Computed values

At the r2SCAN meta-GGA level, the (01-12) surface plane of TiW4C5 (space group R-3m) shows a surface energy per unit area of 3.5 J m-2.
At the r2SCAN+rVV10 level, RuIr3Sb3Te2S3 (space group R3) shows a calculated electronic band gap of 1.0 eV.
At the r2SCAN meta-GGA level, Sr2EuBiO6 (space group P21/c) shows a heat of formation of -2.5 eV atom⁻¹.
According to r2SCAN meta-GGA, a neutral Ge-site vacancy (V_Ge) in CaMg15Ge16AsN31 (space group P1) (under germanium-rich conditions) has a defect formation enthalpy ΔHf of -0.3 eV.